Simulation summary

## δ-MoN [P6₃mc], uniaxial [0001] strain of +1.5%
GGA-PBE results
avg. transverse strain εT: -0.438 %

## MgZnO2 [P3m1], -0.75% uniaxial strain along [11-20]
GGA-PBE results
avg. transverse strain εT: 0.263 %

## CdScInO4 [R3m], -1.5% uniaxial strain along [0001]
GGA-PBE results
avg. transverse strain εT: 0.416 %

## V₃Ag₂S₆Te [P-62m], uniaxial [1-100] strain of -1.2%
r²SCAN results
avg. transverse strain εT: 0.236 %